First-principles data

## ScSiSe₃ [R3̄, no. 148]
r2SCAN+rVV10 results
mean vibrational wavenumber of the Sc sublattice: 201 cm⁻¹
mean vibrational wavenumber of the Si sublattice: 372 cm⁻¹
mean vibrational wavenumber of the Se sublattice: 144 cm⁻¹

## InAlN₂ [I4̄2d, no. 122]
DFT-r2SCAN results
mean vibrational wavenumber of the In sublattice: 165 cm⁻¹
mean vibrational wavenumber of the Al sublattice: 423 cm⁻¹
mean vibrational wavenumber of the N sublattice: 566 cm⁻¹